Calculated properties

crystal; space group; method; result
Al3LuO6; R3, #146; PBEsol; calculated band gap 4.78 eV
Cl4Cs2Pt; P4/mmm, #123; PET-OMAD-S (machine-learned potential); formation energy -1.42 eV/atom
O8RuTiW2; Pm, #6; PET-OMAD-S (machine-learned potential); lowest zone-center optical phonon frequency (negative if imaginary) 95.25 cm^-1
InLiS2; P3m1, #156; PBEsol; "c13 19.99 GPa; c33 49.59 GPa; c44 10.12 GPa"